SmMn2Si2 (I4/mmm, tetragonal), Sb_Si defect, 1-in-10 replacement; DFT (PBEsol) (remark: doubtful); density of states N(E) averaged over approximately EF ± 0.4 eV: 1.757 states/eV per atom; spin polarization near EF: 58.02 %
alpha-quartz SiO2(0001) surface (P3_221, trigonal), slab thickness = 7.3 Å; DFT (PBE); E_vac − E_CBM: 4.78 eV [experiment: SiO2 (phase not stated): electron affinity 0.9 eV]